First-principles data

formula & symmetry & functional & remark & formation enthalpy [eV/atom] \\
\hline
half-Heusler BiRhHf & - & PET-OMat-S (machine-learned potential) & - & -0.6 \\
MgRbAsBrCl5 & P1 & r²SCAN & - & -1.5 \\
Cd2Sn2AsBiSb2 & C2 & AM05 & doubtful: it includes the strain energy of another functional's geometry & 0.0 \\
NiCu2Y6Mg3 & Cmmm & r²SCAN & - & -0.2 \\
strontium thioaluminate & I422 & revTPSS & - & -1.5 \\
Al4InNAs4 & R3m & vdW-DF & doubtful: it includes the strain energy of another functional's geometry & -0.5 \\
RuCa4N4 & P-1 & HSE & - & -0.6 \\
ZnSnF6 & Fm-3m & PET-MAD-S 1.6 (machine-learned potential) & - & -2.7 \\
ZnSn2PbS4 & Cm & HSE & - & -0.5 \\
V2TaMoGe2 & P4mm & GGA-PBEsol & - & -0.3 \\
Pb2Ge2STe3 & R3m & SevenNet-0 (machine-learned potential) & - & -0.3 \\
LuRu2Ga2B & P4/mmm & HSE & doubtful: it includes the strain energy of another functional's geometry & -0.7 \\
InAl2Y6Ag3 & Immm & r²SCAN & - & -0.4 \\
SnZnCu2SeSTe2 & Cm & HSE & - & -0.4 \\
In3CoNi2 & Cmmm & MACE-MPA-0 (machine-learned potential) & - & -0.1 \\
Al4CuCoTi4 & Amm2 & AM05 & doubtful: it includes the strain energy of another functional's geometry & -0.4 \\
HfPb6O8 & Fm-3m & HSE & - & -1.3 \\
PbCdSn2Se4 & P2/m & BEEF-vdW & - & -0.5 \\
Pt3Se4S4 & R3 & r²SCAN & - & -0.2 \\
Pd2AuCu2 & C2/m & BEEF-vdW & - & -0.1 \\
barium hexafluorostannate & R-3m & r²SCAN & - & -3.4 \\
Ti3CoIr2Al6 & Cmmm & OFR2 & - & -0.6 \\
Co3Fe2 & I4/mmm & HSE & doubtful: it includes the strain energy of another functional's geometry & -0.4 \\
GaAuS2 & R-3m & MACE-MPA-0 (machine-learned potential) & - & -0.4 \\